Computed values

LDA gives the point defect V_N⁰ (site 5 of 5) in In₂B₃N₅ in Cm (30-site supercell) a calculated gap between the highest occupied and lowest unoccupied levels of 0.000 eV. r²SCAN gives the point defect V_Sn⁰ (site 2 of 4) in ordered Sn₀.₅Ge₀.₅Se in Cm (48-site supercell) a calculated gap between the highest occupied and lowest unoccupied levels of 0.000 eV. RS-DDH predicts that the point defect Ce_Ca in orthorhombic calcium fluoride (sublattice concentration 1/8) has a calculated gap between the highest occupied and lowest unoccupied levels of 2.928 eV, a total magnetization of the cell of 2 μB and a largest single-site spin moment (m_max) of 1.468 μB. vdW-DF-cx predicts that the point defect V_Te⁰ in TeSe₅ in C2 (36-site supercell) has a calculated gap between the highest occupied and lowest unoccupied levels of 0.000 eV. r2SCAN+D3(BJ)-ATM gives Cl substituting for S (site 10 of 10) in Ta3S5 in P1 (5% Cl) a calculated gap between the highest occupied and lowest unoccupied levels of 0.000 eV. rVV10 gives the point defect V_Se⁰ in ordered PbS₀.₅Se₀.₂₅Te₀.₂₅ in Pm (32-site supercell) a calculated gap between the highest occupied and lowest unoccupied levels of 0.000 eV. PBEsol gives the point defect Sn_Se⁰ (next to 3 Pb and 3 Sn) in Pb₂SnS₂Se in P1 (36-site supercell) a calculated gap between the highest occupied and lowest unoccupied levels of 0.000 eV. DSH predicts that the point defect Ba_Rb in Rb₂PdH₆ in Fm3̄m (sublattice concentration 1/8) has a calculated gap between the highest occupied and lowest unoccupied levels of 0.000 eV. Hartree-Fock gives the point defect V_Cd⁰ in CdRhF₆ in R3̄ (32-site supercell) a calculated gap between the highest occupied and lowest unoccupied levels of 8.750 eV. HSE06 predicts that the point defect Sbᵢ⁰ in Ga₅AlAs₂Sb₄ in Pm (24-site supercell) has a calculated gap between the highest occupied and lowest unoccupied levels of 0.000 eV. HSE06 predicts that the point defect Cs_Ba in BaW₂O₆ in C2/m (sublattice concentration 1/4) has a calculated gap between the highest occupied and lowest unoccupied levels of 0.000 eV. PBEsol gives N substituting for O (5-fold site) in Sr2CrNbO6 in C2/m (1 in 18) (remark: not the ground state) a calculated gap between the highest occupied and lowest unoccupied levels of 0.000 eV. r²SCAN gives a neutral Ga vacancy (next to 4 P) in Ga5AlN3P3 in Cm (36-atom cell) a calculated gap between the highest occupied and lowest unoccupied levels of 0.000 eV. HSE06 gives a neutral Co vacancy in CoAsO4 in Pnc2 (48-atom cell) a calculated gap between the highest occupied and lowest unoccupied levels of 1.982 eV, a total magnetization of the cell of 3 μB and a largest single-site spin moment (m_max) of 0.839 μB. HSEsol gives a neutral Te vacancy (site 4 of 4) in Pb6Sn2Se3Te5 in Amm2 (32-atom cell) a calculated gap between the highest occupied and lowest unoccupied levels of 0.000 eV. r2SCAN+D3(BJ) gives Nb substituting for Hf (site 2 of 3) in a sheet of Hf3TiS4Se4 (1 in 9) a calculated gap between the highest occupied and lowest unoccupied levels of 0.000 eV.